First-principles data

Compound & Symmetry & Method & Remark & Heat of formation [eV atom⁻¹] & experiment \\
\hline
Cd$_{2}$Li$_{2}$PSb & R3m & GGA-PBEsol & - & -0.39 & - \\
CuHf$_{2}$Ge & P4/mmm & GGA-PBEsol & - & -0.35 & - \\
CaCu2GaGe & I4mm & SG4 & - & -0.37 & - \\
HfSi & Fm$\bar{3}$m & r²SCAN & - & -0.60 & HfSi (Pnma): formation enthalpy = -142 kJ/mol, or -0.737 eV/atom (298 K) \\
LuLaS$_{3}$ & Cmcm & revTPSS & doubtful: it includes the strain energy of another functional's geometry & -2.27 & - \\
In$_{3}$AlTe$_{4}$ & I422 & optB86b-vdW & doubtful: it includes the strain energy of another functional's geometry & -0.16 & - \\
MoB$_{4}$ & P6$_{3}$/mmc & TM & - & -0.29 & - \\
Au$_{2}$Rb$_{2}$Cs$_{2}$HCl & P2/m & r²SCAN & - & -0.75 & - \\
Al$_{4}$GaInTe$_{6}$ & Cm & PET-OMAD-S+D3(BJ) (machine-learned potential) & - & -0.24 & - \\
ZrBaN$_{2}$ & P4/nmm & r²SCAN & - & -1.59 & - \\
Ga4Te3Se & P3m1 & DFT-LDA & - & -0.35 & - \\
SrMgF$_{2}$ & R$\bar{3}$m & r2SCAN+rVV10 & - & -2.46 & - \\
PdRb$_{2}$SeS & C2/m & HSE & - & -1.02 & - \\
GaInZn$_{3}$S$_{6}$ & R3m & r2SCAN+D3(BJ) & doubtful: the cells may differ in a second way, such as a distortion that only some of them made, so their differences needn't come from the stated change & -0.89 & - \\
Y$_{2}$KF$_{7}$ & Cmmm & MS-PBEl & - & -3.83 & - \\
InAu$_{2}$Ba$_{2}$ & Immm & r²SCAN & - & -0.72 & - \\
CdMgGe$_{2}$As$_{4}$ & I$\bar{4}$ & r²SCAN & doubtful: it includes the strain energy of another functional's geometry & -0.26 & - \\
Al$_{3}$GaSc$_{2}$ & R$\bar{3}$m & BEEF-vdW & - & -0.50 & - \\
VAl$_{3}$O$_{4}$Cl$_{4}$ & Fmm2 & r2SCAN+D3(BJ) & - & -2.56 & - \\
GaAlPBi & P3m1 & DFT-LDA & doubtful: it includes the strain energy of another functional's geometry & -0.12 & - \\
fluorite-type SrCl$_{2}$ & Fm$\bar{3}$m & PET-MAD-S 1.6 (machine-learned potential) & - & -2.88 & formation enthalpy = -828.9 kJ/mol, or -2.864 eV/atom (cubic, 298 K) \\
Li$_{2}$RbF$_{3}$ & Immm & r²SCAN & - & -3.06 & - \\
V$_{2}$WSi$_{6}$ & C222 & DFT-LDA & doubtful: it includes the strain energy of another functional's geometry & -0.52 & - \\
Zn$_{3}$Pb$_{3}$Se$_{5}$Te & P3m1 & AM05 & doubtful: it includes the strain energy of another functional's geometry & -0.41 & - \\